DFT results

With HSE06, we obtain for v_Hf^{0} (next to 3 P) in Hf4Bi2AsP (space group P-3m1, #164) (periodic cell with 32 atoms) a density of states within about 0.4 eV of the Fermi level of 0.362 states/eV per atom.

With HSE06, we obtain for NiAl (space group I4_1/amd, #141) a density of states within about 0.4 eV of the Fermi level of 0.184 states/eV per atom.

With r2SCAN+rVV10, we obtain for 4H-BaRuO3 (space group P6_3/mmc, #194) a density of states within about 0.4 eV of the Fermi level of 0.578 states/eV per atom.

Calculations on Ga_Au (site 3 of 3) in Au5Ag (space group P-6m2, #187) (doped with 5% gallium) with TASK (remark: doubtful: the k-mesh, or the interpolation on it, may be too coarse) yield a density of states within about 0.4 eV of the Fermi level of 0.302 states/eV per atom.

Calculations on Al_i^{0} in Ag3Al4 (space group R3, #146) (periodic cell with 28 atoms) with mBEEF yield a density of states within about 0.4 eV of the Fermi level of 0.313 states/eV per atom.

With r²SCAN, we obtain for O_N (next to 5 Ti and 1 Zr) in ZrTi2Nb2N5 (space group I4mm, #107) (1 in every 25 substituted) a density of states within about 0.4 eV of the Fermi level of 0.401 states/eV per atom.

Calculations on Hf_i^{0} in Hf3Zr3NbN8 (space group R-3m, #166) (periodic cell with 30 atoms) with SOGGA yield a density of states within about 0.4 eV of the Fermi level of 0.289 states/eV per atom.

Calculations on v_Ce^{0} (14-fold site) in Ce5Fe2B6 (space group R-3m, #166) (periodic cell with 52 atoms) with BEEF-vdW (remark: doubtful: this method may have relaxed the cell to another structure than the given one) yield a density of states within about 0.4 eV of the Fermi level of 1.318 states/eV per atom.

Calculations on v_Sc^{0} (next to 2 Co and 6 Ru) in Sc6Ru5Co (space group Immm, #71) (periodic cell with 24 atoms) with PBEsol yield a density of states within about 0.4 eV of the Fermi level of 1.041 states/eV per atom.

Calculations on Hf substituting for Zr (site 1 of 2) in Zr4C2TeSe (space group P-6m2) (1 in 16) with r²SCAN yield a density of states within about 0.4 eV of the Fermi level of 0.237 states/eV per atom.

Calculations on Ti2TaNi2Al5 (space group P4/mbm) with HSE06 yield a density of states within about 0.4 eV of the Fermi level of 0.458 states/eV per atom.

With r2SCAN+rVV10, we obtain for Ru_Co (9-fold site) in ZrCoZn (space group P31m, #157) (1 in every 9 substituted) a density of states within about 0.4 eV of the Fermi level of 0.811 states/eV per atom.

Calculations on LaAu4Sb (space group F-43m) with WC (remark: doubtful) yield a density of states within about 0.4 eV of the Fermi level of 0.350 states/eV per atom.

With HSE06, we obtain for ZrTiPd2Cu2Al2 (space group P-4m2, #115) a density of states within about 0.4 eV of the Fermi level of 0.332 states/eV per atom.

Calculations on Si_Cr in CrIr3 (space group Pm-3m, #221) (1 in every 8 substituted) with r2SCAN+rVV10 yield a density of states within about 0.4 eV of the Fermi level of 0.680 states/eV per atom, a spin polarisation near the Fermi level of 31.83 % and a largest spin moment on one atom of 2.462 μB.

With PBEsol, we obtain for Ta2VRh (space group P4_2/mmc, #131) a density of states within about 0.4 eV of the Fermi level of 0.879 states/eV per atom.

Calculations on v_Hf^{0} in HfPo (space group P6_3/mmc, #194) (periodic cell with 36 atoms) with optB88-vdW yield a density of states within about 0.4 eV of the Fermi level of 0.545 states/eV per atom.

With r2SCAN+SOC, we obtain for Zr5In (space group P-62m, #189) a density of states within about 0.4 eV of the Fermi level of 0.909 states/eV per atom.

With HSE06, we obtain for ThSi2-type YSi2 (space group I4_1/amd, #141) a density of states within about 0.4 eV of the Fermi level of 0.367 states/eV per atom.

With mBEEF, we obtain for HfCoAs (space group Pnma, #62) a density of states within about 0.4 eV of the Fermi level of 0.394 states/eV per atom.

With r2SCAN-L, we obtain for BaPt2Zn4 (space group P4_2/mnm, #136) a density of states within about 0.4 eV of the Fermi level of 0.295 states/eV per atom.

With r2SCAN+SOC, we obtain for I substituting for S (site 2 of 3) in a sheet of MoVS3Se (8.33% I) a density of states within about 0.4 eV of the Fermi level of 0.441 states/eV per atom.

Calculations on P substituting for S (5-fold site) in In3S4 (space group P-1) (1 in 20) with PBEsol yield a density of states within about 0.4 eV of the Fermi level of 0.195 states/eV per atom.

Calculations on ScZr3Rh12 (space group P4/mmm, #123) with vdW-DF3-opt1 yield a density of states within about 0.4 eV of the Fermi level of 0.929 states/eV per atom.